Simulation summary

With LC-ωPBE-D3(BJ)/SMD//B3LYP-D4, we obtain for cleavage of the Sn-O bond of a Sn(OH)3-OZn(OH)(H2O)2 model cluster (oxide of In, Ga, Zn or Sn, e.g. IGZO, ITO) by H3PO4 in water (3 further explicit waters, etchant at 1 mol/L, a path on which the metal first binds the new group) (remark: this method missed its lab check; in ωB97M-V/SMD it lies below a neighboring minimum, so is no barrier from that side; includes the metal's uptake of water; the metal may hold too few waters; forms with a further bridge, which can be much lower, were left out) a ΔG of TS2 vs. separated reactants (H transfer, 25 °C) of -135.1 kJ/mol.
Calculations on a Cl atom (bonded to 2 Zn of the surface) of reacted SiCl4 (split into Cl3Si (on O) and Cl (on Zn)) on fluorinated ZnO(10-10) surface of wurtzite, 11.9 F per nm² (coverage 0.75 per nm²) with PBEsol ΔSCF on r2SCAN+rVV10 geometries (remark: its lab check passed, but had no case like this; the surface is metastable, as it has a lower form; other products may be lower) yield a Cl 2p3/2 binding energy (referenced to the vacuum level of the adsorbate-free surface, calibrated to one measured line) of 205.50 eV.
With r2SCAN+rVV10, we obtain for the band of the symmetric C-H stretch of CH2 bonded to C and Si (one mode per cell) at the reacting site before the step O-H* + O-Si(nPr)Cl2* → (O)2Si(nPr)Cl* + HCl (earlier: Si(nPr)Cl3 binds at O-H and loses Cl as HCl) on a-SiO2 surface at a coverage of 4.1 OH/nm² (1.5 nm² cell) (remark: such values missed their lab check in r2SCAN+rVV10; one small patch, and a learned potential made the glass) a harmonic wavenumber of 2995 cm^-1, an anharmonic vibrational frequency in the Morse approximation of 2866 cm^-1 and a harmonic freq. (deuterated, H → D) of 2179 cm^-1.
With harmonic transition-state theory on rev-vdW-DF2, we obtain for the reaction MoH2(EtCp)2* → MoH(EtCp)2* + H* on Mo(110) (remark: this method missed its lab check on barriers; an adsorbate's ring lies on the surface, and has nearly left its metal; it probably has a faster way to split) a 200 °C forward rate constant, log10(k/s⁻¹) of 12.0, a 300 °C forward rate constant, log10(k/s⁻¹) of 12.3, a 400 °C forward rate constant, log10(k/s⁻¹) of 12.4 and a log₁₀(k_−1/s⁻¹), reverse step, per site with θ = 1 for each reacting adsorbate, T = 300 °C of 10.1.
With r2SCAN+rVV10, we obtain for initially bare ZrN(100) with 9.5 N per nm² removed and 3 F put in place of each (0.84 nm² cell) (remark: a rebuilt layer, which a real surface needn't reach; from a provisional projection; its electronic state is in doubt) an arithmetic mean of the F-Zr ICOHP over added F atoms bonded to 2 Zr of -3.79 eV and an ICOBI-derived mean bond order of F–Zr bonds formed by added F having 2 Zr in the first coordination shell of 0.42.
Calculations on the step AlH(CH3)2Cl* + Cu* -> AlH(CH3)Cl* + Cu(CH3)* over Al/Cu-terminated η2-CuAl(001), axes b < c < a with r2SCAN+rVV10//rev-vdW-DF2 (remark: the same calculation in rev-vdW-DF2 missed its lab check; the saddle is only one stage's, and another may be higher; DFT didn't follow the whole path) yield an activation energy relative to the separately adsorbed reactants of 0.61 eV.
With r2SCAN+rVV10, we obtain for (Sc, F) co-substituted perovskite SrZrO3 (1 Sc on Zr sites and 1 F on O sites per 8 formula units) (lowest arrangement found, stress-free, space group P1, pseudocubic axes a ≤ b ≤ c) (remark: this method missed its lab check; the cell is polar, so this may be a frozen ferroelectric's response) a soft TO mode frequency for E ∥ a of 222 cm^-1, a b-axis soft-mode frequency of 217 cm^-1, a c-axis soft-mode frequency of 122 cm^-1, a soft-mode share of the a-axis lattice permittivity of 0.19, a soft-mode fraction of the ionic dielectric constant along b of 0.12 and a soft-mode fraction of the ionic dielectric constant along c of 0.18.
With TASK on r2SCAN geometries, we obtain for heavily doped GaAs (F-43m) with 1.56% substitution of Ga by Sc ([Sc] = 3.4×10²⁰ cm⁻³) (periodic array of neutral dopants, at the undoped r2SCAN lattice, no spin-orbit coupling) (remark: not checked against measurements) a lowest Sc d-level centroid in the CB, E − E_VBM of 2.30 eV, a low-energy edge of the lowest scandium d level in the conduction band above the valence-band edge of 2.15 eV, a top of the lowest Sc d-state band in the conduction band, VBM-referenced of 2.41 eV, a filling fraction of the lowest-lying Sc d state in the conduction band of 0.0 % and a fraction on Sc of the lowest Sc d level in the conduction band of 59 %.
With r2SCAN+rVV10, we obtain for the band of the Al-O stretch of OH bonded to Al and Hf (mixed with the bend of OH bonded to Al and Hf; one mode per cell) at the reacting site after the step O-H* + AlMe3 → O-AlMe2* + CH4 on hydroxylated m-HfO2(-111) (2.3 terminal OH and 2.3 μ-OH per nm²) (1.3 nm² cell) (remark: not checked against measurements; the product may have lower forms) an out-of-plane IR intensity per cell of 15 km/mol.
With r2SCAN + one-dimensional multiphonon theory with HSE06 coupling, we obtain for a nitrogen–nitrogen defect pair (N_C–N_i) in 4H-carborundum [#186] (on the hexagonal site of C, net spin 1 μB at charge +1 and 0 μB at charge 0, in a metastable form at charge +1) (remark: one charge would lose its carrier to a band; the carrier changes its orbital on the way; from an extrapolated curve; such values missed their lab check badly, and real capture can be far faster) a hole capture cross-section σp at 300 K via direct multiphonon emission, defect charge q = 0 before capture of 7.2e-18 cm².
With B3LYP-D4/C-PCM, we obtain for the second intermediate in the aqueous cleavage of the Si-Ge bond of Si(OH)2-Ge on an edge of a ten-atom cage cut from silicon and capped with H, as on a (100) face, with Si elsewhere (a cluster model of SiGe) by HF (3 further explicit waters, etchant at 1 mol/L, associative path; at this point: with the bond broken and a new group on the center) a distance between the central Si and the leaving Ge of 4.248 Å, a Si-F bond length (entering group) of 1.623 Å and an angle between the newly formed bond and the leaving-group bond of 98 °.
With LC-ωPBE-D3(BJ)/SMD//B3LYP-D4, we obtain for H2O2/HF oxidation of the Ge-H bond in the germanium cluster model Ge(GeH3)3-H, in water (3 further explicit waters, etchant at 1 mol/L, its parts already together, one-step oxidation) (remark: this method missed its lab check; B3LYP-D4 and ωB97M-V disagree, so the saddle may be misplaced; ωB97M-V's barriers for Ge and SiGe are far above those from measured etch rates) a ΔG‡(25 °C, largest rise from reactants or any earlier minimum) of 157.4 kJ/mol and a log10 of the Eyring rate constant per bond (s⁻¹) at 25 °C and 1 M preassociated etchant of -14.8.
Calculations on a shorted capacitor of tetragonal (P42/nmc) HfO2 (100) between Ta-ended TaN(111) electrodes (8 cation planes thick, clamped to the polar phase's lattice, pseudocubic indices, fourfold axis in the plane along the polar phase's long axis, rock-salt TaN strained to fit the film, abrupt single-domain model) with r2SCAN+rVV10 (remark: not checked against measurements; an electrode reconstructed; an electrode reconstructed in the reference capacitor) yield a relative energy E_rel (reference: same electrode/film/electrode stack with a polar film) of 116 meV per formula unit and a contribution of both interfaces and the field to the energy difference from the polar capacitor of 0.25 J/m^2.
Calculations on the gas-phase dissociative ionization e⁻ + NbO(OH)(OiPr)2 → Nb(OH)(OiPr)2⁺ + O + 2 e⁻ with r2SCAN-D4//ωB97X-D3(BJ) (remark: not checked against measurements) yield a 0 K thermochemical threshold energy of 13.46 eV.
Calculations on substitutional Ni on Ru sites at the RuAl(110)/O-terminated α-quartz SiO2(0001) coincidence interface (one solute atom per 1.26 nm², matched at 10:6 surface cells, rotated by 0°, SiO2 strained by 1.1% and -1%) with DFT (r2SCAN) (remark: not checked against measurements; an idealized interface, with no sites tried inside the SiO2; the partner has distorted; the host has moments that may be an artifact; the interface was relaxed in a higher electronic state) yield a segregation energy at the most stable site, relative to a substitutional site in bulk RuAl (negative = favorable segregation) of -0.66 eV.
Calculations on TS2 (Al–As hydrolysis by H2O, AlAs model cluster AlCl2(H2O)-AsH2, aqueous phase) (3 further explicit waters, in pure water, hydrolysis; at this point: Al-As breaks) with B3LYP-D4/C-PCM (remark: the vibrations don't confirm a saddle) yield a distance between the central Al and the leaving As of 3.372 Å and an imaginary frequency magnitude of 24 cm^-1.
Calculations on the band of the La-O stretch of O bonded to Hf and three La (the higher in wavenumber of 2 such; one mode per cell) at the reacting site after the step O-H* + O-HfCl3* → (O)2HfCl2* + HCl (earlier: HfCl4 binds at O-H and loses Cl as HCl) on hydroxylated (0001) surface of hexagonal La2O3 with 10.0 OH groups per square nanometer (1.2 nm² cell) with r2SCAN+rVV10 (remark: one of several forms of this termination; the product may have lower forms; less sure, as it couples to atoms that were held) yield a participation of the named motion in the band of 24 %.
Calculations on oxygen vacancy near the HfSiO4/Si(001) interface (2.9 Å into the amorphous HfSiO4 from interface 2, the lower (001) face of Si against HfSiO4, at a site bonded to 3 Hf) with DFT (r2SCAN) (remark: one site in one model; includes a wider rearrangement of the stack; the carrier is trapped on other atoms nearby; not converged with the cell's size; a lower structure may be missing; the same calculation in HSE06 missed its lab check) yield a spacing of the (q/q−1) and (q+1/q) charge transition levels, U_eff = ε(q/q−1) − ε(q+1/q), at q = +1 of -1.11 eV.
Calculations on N on O's site near the interface of monoclinic HfO2(001) on amorphous SiO2 (0.5 Å into the monoclinic HfO2 from interface 2, at a site bonded to 2 Hf + 1 Si) with hybrid DFT (HSE06) (remark: one site in one model; involves a charge at which the stack's own anions bond to each other; this method missed its lab check) yield an E(+2/+1) − Ev, m-HfO2 of 0.95 eV, a thermodynamic transition level (+2/+1) below the monoclinic HfO2 CBM of 4.73 eV, a +2/+1 trap level above the valence band edge of amorphous SiO2 of 1.56 eV, an E_CBM(a-SiO2) − ε(+2/+1) of 5.91 eV, an E(+1/0) − Ev, m-HfO2 of 1.04 eV and a thermodynamic transition level (+1/0) below the monoclinic HfO2 CBM of 4.64 eV.
With DD-RSH-CAM, we obtain for a hafnium-on-germanium substitution in triclinic Ge4SeS3 [#2] (an ordered alloy, on the 2i site with 3 S neighbours at a mean 2.44 Å) a distance between Hf and its nearest neighbor S in the +2 charge state of 2.53 Å, a Δr(Hf) from the lattice site, q = +2 of 0.40 Å, a distance between Hf and its nearest neighbor S in the +1 charge state of 2.55 Å, a Δr(Hf) from the lattice site, q = +1 of 0.40 Å, a distance between Hf and its nearest neighbor S in the 0 charge state of 2.49 Å and a Δr(Hf) from the lattice site, q = 0 of 0.43 Å.
With DFT (r2SCAN), we obtain for TiSi2 (Strukturbericht C54), (113) twin boundary, Ni on Ti site (substituting for Ti 1.2 Å from the boundary plane, one solute atom per 0.72 nm², with a the shortest axis and c the longest) (remark: not checked against measurements) an E_seg relative to a substitutional site in bulk TiSi2 (negative if bound) of -1.89 eV.
With DFT (r2SCAN), we obtain for In migration by the interstitial mechanism in BN [F-43m] (path: the lowest for long-range travel, charge +1) (remark: not checked against measurements) a ΔP_min, lowest principal value of the transition-state elastic dipole tensor less the orientational average of the ground-state one (P > 0 for expansion) of -22.4 eV, an intermediate principal value of the saddle-point elastic dipole tensor relative to the orientation-averaged ground state (positive = expansive) of 6.9 eV and a ΔP_max, largest principal elastic dipole of the transition state after subtracting the orientation-averaged ground-state dipole (positive for dilatation of the crystal) of 20.8 eV.
With RPBE//rev-vdW-DF2, we obtain for SiH3Cl* → SiH3* + Cl* on F-precovered, Si-terminated tetragonal WSi2(112) (16.9 F/nm²) (1.24 nm² cell) (remark: the layer has a lower arrangement that the search missed; the surface itself rearranges; the layer rearranges into a higher form than its reference, and a lower one may exist; may include a further rebuilding of the surface) an apparent activation energy relative to the gas-phase reactant of 5.33 eV.
Calculations on the reaction OH(surface) + 1/2 Br2(g) → Br(surface) + 1/2 O2(g) + 1/2 H2(g) on GaN(0001) surface with 3/4 ML OH and 1/4 ML H2O atop Ga, after substitution of Br for 8.6 OH per nm² (1.05 nm² cell) with RPBE//r2SCAN+rVV10 (remark: not checked against measurements; a rebuilt layer, which a real surface needn't reach; the polar slab has an unscreened field; the starting surface has a lower form) yield a cumulative average reaction energy up to this coverage, starting from zero of 1.62 eV.
With LAK on r2SCAN geometries, we obtain for an In atom (with a share of the trapped electrons; neighbours O at 2.16, 2.23, 2.31, 2.31 and 2.51 Å; nearest metal Ga at 2.61 Å; 3.75 Å from the defect) at interstitial H (charge -1; as a hydroxyl; nearest metals Ga at 2.3 Å, In at 2.5 Å, In at 2.5 Å, In at 2.8 Å and Ga at 3.1 Å) in amorphous indium-gallium oxide (1:2 In:Ga) (remark: such values missed their lab check, which had only other elements; a learned potential made the glass; metals trap two of the electrons, and in HSE06 such forms are almost never as stable as charge +1; includes a lasting rearrangement of the glass) a ¹¹⁵In NMR quadrupolar coupling parameter C_Q of -270 MHz and an asymmetry parameter of the nuclear quadrupole interaction of 0.79.
Calculations on H interstitial in amorphous Al-Sn-Zn-O (Al:Sn:Zn = 1:2:4) (charge +1, as a hydroxyl whose O is bonded to Zn at 2.02 Å, Zn at 2.07 Å, Zn at 2.11 Å, with the next O 1.59 Å from H) with DFT (r2SCAN) (remark: a learned potential made the glass; this method's wavenumbers just missed their lab check) yield a calculated harmonic O-H stretch frequency of 2984 cm^-1, a R_O-H of 1.002 Å and a net charge on H by Bader partitioning of 0.62 e.
With r2SCAN-D4//ωB97X-D3(BJ), we obtain for the gas-phase dissociative ionization e⁻ + SbMe2(OiPr) → SbMe2 + OiPr⁺ (rearranged) + 2 e⁻ (remark: not checked against measurements) a 0 K thermochemical threshold energy of 8.53 eV.
With ωB97M-V/C-PCM//B3LYP-D4, we obtain for the aqueous oxidation of the Ge-Si bond of Ge(SiH3)F2-SiH3 (a cluster model of SiGe) by HO2⁻ (3 further explicit waters, etchant at 1 mol/L, multistep oxidation) (remark: this method missed its lab check; the change with temperature is unreliable; rough, as its top isn't a saddle; ωB97M-V's barriers for Ge and SiGe are far above those from measured etch rates) a log10 of the per-bond transition state theory rate in s⁻¹ at 80 °C in 1 M etchant of 4.7.
With ωB97X-D3(BJ), we obtain for the Sn(CH3)Cl3 + HCl → SnCl4 + CH4 protolysis transition state in the gas phase (singlet path) an interatomic distance R(H-C) of the incipient bond of 1.37 Å and a Mayer bond order of the forming H-C bond of 0.39.
With DFT (PBEsol), we obtain for polar orthorhombic (Pca21) HfO2 with Se on 3.12% of the anion sites (stress-free, Hf32O62Se2 cell) (remark: not checked against measurements) an a of 5.266 Å, a b-axis lattice parameter of 5.065 Å and a c-axis lattice parameter of 5.065 Å.
With r2SCAN with HSE06 band edges, we obtain for a palladium-on-titanium substitution in tetragonal barium metatitanate [#99] (with the pure elements as reservoirs) (remark: the perfect host is probably unstable at 0 K; not checked against measurements) a formation energy with the Fermi level at midgap of 9.06 eV and a ground-state defect charge for EF − EV = Eg/2 of 0.00 e.
Calculations on a Zn atom (bonded to 5 O; 3.04 Å from the defect) at an O vacancy holding two H (charge +2; as one H on metal and a hydroxyl; the missing O was bonded to 1 In and 3 Zn; nearest metals In at 1.9 Å, Zn at 2.2 Å, Zn at 2.2 Å, Zn at 2.3 Å and In at 3.3 Å) in amorphous In-Zn oxide (In:Zn = 1:3) with LAK on r2SCAN geometries (remark: such values missed their lab check; a learned potential made the glass) yield a C_Q (e²qQ/h) of ⁶⁷Zn of -15.3 MHz.